Compound, Space group, Case, Functional, N(E) within ~0.4 eV of EF [states/eV per atom]
TiZn6, R-3m, "neutral Ti-on-Zn antisite (next to 3 Ti and 8 Zn), 28-atom cell", r2SCAN, 0.454